As3SbSe6 (Pmc2_1) / SOGGA (remark: doubtful: it includes the strain energy of another functional's geometry) / energy of mixing from Sb2Se3 and As2Se3 in the Pnma structure: 7.506 meV/atom